DFT results

- cubic PtCuAu<sub>6</sub> intermetallic [Fm-3m]: r2SCAN meta-GGA computed band gap 0.00 eV
- tetragonal Ca<sub>2</sub>Sb (calcium antimonide) [I4/mmm], neutral vacancy on the calcium sublattice: r2SCAN meta-GGA change of the net moment by a vacancy 0.00 μB
- Ru4AlGe3 [Pmmm]: r2SCAN meta-GGA net moment 0.00 μB/atom
- Ga<sub>3</sub>Sc<sub>2</sub>La<sub>3</sub>O<sub>12</sub> garnet: r2SCAN meta-GGA shear modulus 75 GPa, Young's modulus 192 GPa
- triclinic PbBi<sub>3</sub>Ge<sub>5</sub>O<sub>18</sub>As [P1]: r2SCANh volume 15.2 Å³/atom
- orthorhombic RhSnF<sub>7</sub> (rhodium tin fluoride) [C222<sub>1</sub>]: r2SCAN meta-GGA bulk modulus 66 GPa
- hexagonal Al<sub>17</sub>Zr<sub>36</sub>SiC<sub>18</sub> [P-6m2]: r2SCAN meta-GGA net moment 0.00 μB/atom
- tetragonal Rh<sub>4</sub>CsGe<sub>2</sub>As [P4/nmm]: DFT (PBEsol) density 7.79 g/cm³, energy above competing phases 75 meV/atom, states at Fermi level 0.37 per eV per atom
- cubic ZrOSe [P2<sub>1</sub>3]: r2SCAN+rVV10 mean surface energy of the equilibrium shape 0.96 J/m², share of the equilibrium shape on its main form of face 51 %, flatness of the equilibrium shape 1, elongation of the equilibrium shape 1, sphericity of the equilibrium shape 0.94, formation energy of a 5 nm particle -2.544 eV per atom
- LaSc3TaCN4 [C2/m]: r2SCAN meta-GGA density 6.72 g/cm³, energy above competing phases 131 meV/atom, cohesive energy 6.70 eV/atom, states at Fermi level 0.15 per eV per atom
- triclinic KSb<sub>4</sub>I<sub>12</sub>Br<sub>7</sub>Cl<sub>24</sub> [P1]: rev-vdW-DF2 net moment 0.00 μB/atom
- SrLaPt6P2 [P4mm]: r2SCAN meta-GGA density 13.19 g/cm³, energy above competing phases 19 meV/atom, cohesive energy 5.69 eV/atom, states at Fermi level 0.59 per eV per atom
- tetragonal Ba<sub>2</sub>HfTaO<sub>6</sub> (barium hafnium tantalum oxide) [P4/mmm]: r2SCAN meta-GGA energy of formation -3.38 eV/atom
- trigonal TlBi<sub>4</sub>S<sub>7</sub> (thallium bismuth sulfide) [P-3m1], (0001)-oriented surface: r2SCAN+rVV10 surface energy 0.15 J/m2
- orthorhombic Ba<sub>2</sub>TaAs<sub>3</sub> (barium tantalum arsenide) [Pnma]: HSE06 hybrid DFT computed band gap 1.30 eV
- monoclinic Ca<sub>4</sub>PbO<sub>5</sub> (calcium lead oxide) [C2/m]: HSE06 hybrid DFT computed least direct gap 3.62 eV, computed band gap with spin-orbit coupling 3.40 eV, density 5.09 g/cm³, energy above competing phases 72 meV/atom